Computed values

1. Ge2ZrSnO6 [Amm2]: LAK directionally averaged hole effective mass (harmonic mean) 1.152 m_0
2. Al2C2TiW3 [P-3m1, #164], P-3m1 order with 0% unlike pairs: DFT (PBEsol) heat of formation -0.23 eV/atom